{"formula": "the reaction Ru(C2H5)Cp(CO)2* → Ru(C2H5)Cp(CO)* + CO* on Ru(0001) precovered with 10.1 O per nm²", "case": "1.59 nm² cell", "xc": "r2SCAN+rVV10//rev-vdW-DF2", "remark": "the same calculation in rev-vdW-DF2 missed its lab check on clean surfaces' barriers", "activation energy (E_a) relative to the adsorbed reactant state [eV]": 0.03, "transition-state energy relative to that on the clean surface, both referenced to the gas phase [eV]": 1.41}
{"formula": "surface step Mo(C6H6)2* → Mo(cyclo[CCHCHCHCHCH])(C6H6)* + H* on an Mo(110) surface pre-dosed with 9.1 CO per nm²", "case": "simulation cell of 1.75 nm² in the surface plane", "xc": "r2SCAN+rVV10//rev-vdW-DF2", "remark": "the same calculation in rev-vdW-DF2 missed its lab check on clean surfaces' barriers; the program warned about an electronic state; the barrier may be too low, as DFT didn't follow the whole path; DFT didn't follow the whole path", "activation energy (E_a) relative to the adsorbed reactant state [eV]": 0.94}
{"formula": "reaction Mo(C6H6)2* → Mo(cyclo[CCHCHCHCHCH])(C6H6)* + H* on Mo/Si-terminated tetragonal MoSi2(110)", "xc": "RPBE//rev-vdW-DF2", "remark": "the reactant is unbound in this method, so this means little", "activation energy (E_a) relative to the adsorbed reactant state [eV]": 0.61}
{"formula": "the reaction Co(tmeda)Cl2* → Co(tmeda)Cl* + Cl* on Si-terminated CoSi2(111) precovered with 2.7 N(CH3)2 per nm²", "case": "1.49 nm² cell, tmeda: tetramethylethylenediamine", "xc": "optB88-vdW//rev-vdW-DF2", "remark": "the same calculation in rev-vdW-DF2 missed its lab check on clean surfaces' barriers; a bond is so stretched that an adsorbate may be little more than its pieces; includes a transfer of charge that depends on the cell, and is probably overstated; only an estimate, as no saddle converged", "activation energy (E_a) relative to the adsorbed reactant state [eV]": 0.04}
{"formula": "reaction Ir(CH2CHCHCH2)(Cp)* → Ir(Cp)* + CH2CHCHCH2* on Ir(211) precovered with 5.5 H per nm²", "case": "simulation cell of 1.82 nm² in the surface plane", "xc": "optB88-vdW//rev-vdW-DF2", "remark": "the same calculation in rev-vdW-DF2 missed its lab check on clean surfaces' barriers", "activation energy (E_a) relative to the adsorbed reactant state [eV]": 0.19, "TS energy vs. gas-phase reactant [eV]": -3.11, "transition-state energy relative to that on the clean surface, both referenced to the gas phase [eV]": 1.01}
{"formula": "reaction SiH3CH3* → SiH2CH3* + H* on Si-terminated PtSi(011) (axes b < a < c) precovered with 3.8 CH3 per nm²", "case": "simulation cell of 1.58 nm² in the surface plane", "xc": "optB88-vdW//rev-vdW-DF2", "remark": "the same calculation in rev-vdW-DF2 missed its lab check on clean surfaces' barriers", "activation energy (E_a) relative to the adsorbed reactant state [eV]": 0.63, "reverse activation energy relative to the separately adsorbed products [eV]": 1.84, "TS energy vs. gas-phase reactant [eV]": 0.21}
{"formula": "CC(CF3)O* → CF3CO* + C* on Rh(100)", "xc": "optB88-vdW//rev-vdW-DF2", "remark": "the same calculation in rev-vdW-DF2 missed its lab check", "activation energy (E_a) relative to the adsorbed reactant state [eV]": 0.79}
{"formula": "Al(N(CH3)2)F2* → AlF2* + N(CH3)2* on the Al-terminated NiAl(100) surface", "xc": "r2SCAN+rVV10//rev-vdW-DF2", "remark": "the same calculation in rev-vdW-DF2 missed its lab check", "activation energy (E_a) relative to the adsorbed reactant state [eV]": 1.00, "TS energy vs. gas-phase reactant [eV]": -2.38}